Co(tmeda)Cl2 adsorbed on Si-terminated CoSi2(111) precovered with 8.1 H per nm², 1.49 nm² cell, tmeda: tetramethylethylenediamine
functional: optB88-vdW//rev-vdW-DF2
remark: the same calculation in rev-vdW-DF2 missed its lab check on clean surfaces; an adsorbed state may be short-lived; it may split as it lands; the layer has a lower arrangement that the search missed
surface binding energy of the adsorbate, E$_{b}$ (negative if bound): -2.71 eV

AlH3(N(CH3)3) adsorbed on Ru(0001) precovered with 2.5 acac per nm², 1.59 nm² cell, acac: acetylacetonate
functional: r²SCAN+rVV10//rev-vdW-DF2
remark: the same calculation in rev-vdW-DF2 missed its lab check on clean surfaces
surface binding energy of the adsorbate, E$_{b}$ (negative if bound): -3.68 eV

Ti(OMe)4 adsorbed on bare monoclinic ZrO2(-111), coverage 0.75 per nm², intact
functional: RPBE-D3//r²SCAN+rVV10
remark: not checked against measurements; counts from the monomer, though the vapour can be largely dimers
adsorption energy, negative when adsorption is favourable: -2.78 eV

HI(ads) on (Al,Ni)-terminated NiAl(110) with I preadsorbed at 7.5 nm⁻², simulation cell of 0.94 nm² in the surface plane
functional: RPBE//rev-vdW-DF2
remark: the same calculation in rev-vdW-DF2 missed its lab check on clean surfaces
surface binding energy of the adsorbate, E$_{b}$ (negative if bound): 0.02 eV